formula; symmetry; theory; result
tin sesquiselenide; R-3m; r²SCAN+rVV10; "shear modulus 15.4 GPa; Young's modulus 40.4 GPa; Poisson ratio 0.31; density 6.06 g/cm³; hydrostatic bulk modulus 33.8 GPa; universal anisotropy index 2.0"
NbRhIrZn; F-43m; r2SCAN; energy of formation -0.52 eV/atom